Simulation summary

| formula | space group | functional | smallest unscreened plasma frequency for any polarisation direction [eV] | intraband plasma frequency maximised over crystal directions [eV] | a-axis plasma frequency [eV] | ωp,b [eV] | plasma frequency ωp along c [eV] | rms group velocity of electrons at the Fermi energy [10⁵ m/s] |
|---|---|---|---|---|---|---|---|---|
| Li6Sr5 | Cmmm | r2SCAN | 3.42 | 4.31 | 4.31 | 3.49 | 3.42 | 5.25 |
| Ba3Ge2N2 | P21/m | r2SCAN+rVV10 | 0.39 | 3.32 | 0.47 | 3.32 | 0.50 | 4.40 |